The point defect P_Ga in gallium(III) arsenide (GaAs) (+1 charge state, Td symmetry) was studied in PBEsol at r2SCAN's lattice (remark: the cell may be too small), where its P–As separation averaged over 4 neighbours of the defect's phosphorus atom (64-site supercell, single-k-point sampling) equals 2.437 angstrom.